{"formula": "Li₂InSi", "sg": "P6₃/mmc, hexagonal", "case": "at a pressure of 2 GPa", "xc": "DFT-PBEsol", "lattice constant a [Å]": 4.423, "c lattice constant [Å]": 8.776, "volumetric mass density [g cm⁻³]": 3.503, "mean NN distance [Å]": 2.724}